First-principles data

monoclinic In3SnI5 in P21/c, No. 14 by r2SCAN+rVV10 => mean Bader charge (In) 0.64 e, mean Bader charge (Sn) 0.96 e, mean Bader charge (I) -0.58 e
SrFeF5 in Immm by r2SCAN+U => mean Bader charge (Sr) 1.75 e, mean Bader charge (Fe) 2.16 e, mean Bader charge (F) -0.78 e
orthorhombic Ca3SeS2 in Immm, No. 71 by r2SCAN => mean Bader charge (Ca) 1.52 e, mean Bader charge (Se) -1.49 e, mean Bader charge (S) -1.53 e
monoclinic Hf3Au2Al4 in C2/m, No. 12 by r2SCAN => mean Bader charge (Hf) 1.28 e, mean Bader charge (Au) -2.71 e, mean Bader charge (Al) 0.39 e
PrAu2In4 in Pnma by r2SCAN => mean Bader charge (Pr) 1.44 e, mean Bader charge (Au) -1.24 e, mean Bader charge (In) 0.26 e
Mg2Hf4CN in P-3m1 by r2SCAN => mean Bader charge (Mg) 1.22 e, mean Bader charge (Hf) 0.49 e, mean Bader charge (C) -2.32 e, mean Bader charge (N) -2.05 e
orthorhombic Pd3Ge in Pnma, No. 62 by r2SCAN => mean Bader charge (Pd) -0.18 e, mean Bader charge (Ge) 0.55 e
orthorhombic TlP4N7 in Pmn21, No. 31 by r2SCAN => mean Bader charge (Tl) 0.77 e, mean Bader charge (P) 3.63 e, mean Bader charge (N) -2.19 e
trigonal Ba3Mg2Au4Zn2 in P-3m1, No. 164 by r2SCAN => mean Bader charge (Ba) 1.27 e, mean Bader charge (Mg) 1.41 e, mean Bader charge (Au) -1.63 e, mean Bader charge (Zn) -0.06 e
AgPbAsO4 in P-1 by r2SCAN => mean Bader charge (Ag) 0.62 e, mean Bader charge (Pb) 1.47 e, mean Bader charge (As) 2.79 e, mean Bader charge (O) -1.22 e
monoclinic VP2O7 in P21/c, No. 14 by r2SCAN+U => mean Bader charge (V) 2.37 e, mean Bader charge (P) 3.91 e, mean Bader charge (O) -1.46 e
triclinic Co5(P2O7)4 in P-1, No. 2 by r2SCAN+U => mean Bader charge (Co) 1.83 e, mean Bader charge (P) 3.88 e, mean Bader charge (O) -1.44 e
monoclinic Li4Pd3PtO8 in C2/m, No. 12 by r2SCAN => mean Bader charge (Li) 0.91 e, mean Bader charge (Pd) 1.04 e, mean Bader charge (Pt) 1.55 e, mean Bader charge (O) -1.04 e
tetragonal CeAc4N5 in I4, No. 79 by r2SCAN => mean Bader charge (Ce) 1.82 e, mean Bader charge (Ac) 1.90 e, mean Bader charge (N) -1.88 e
monoclinic Mo2P3 in C2/m, No. 12 by r2SCAN => mean Bader charge (Mo) 0.87 e, mean Bader charge (P) -0.58 e
tetragonal Ca2Pt4Ga3Sn in P-4m2, No. 115 by r2SCAN => mean Bader charge (Ca) 1.47 e, mean Bader charge (Pt) -1.23 e, mean Bader charge (Ga) 0.47 e, mean Bader charge (Sn) 0.59 e